First-principles data

r2SCAN+rVV10 predicts that Rb2SnAs2 (Ibam) has a density of 4.07 g/cm³, an energy above competing phases of -7 meV/atom and a cohesive energy of 2.80 eV/atom.
r2SCAN with independent particles and HSE06's gap gives chromic arsenate (CrAsO4) (I41md) (gap: HSE06, wavelength: 589, thickness: 500) an electronic permittivity by independent particles of 4.56.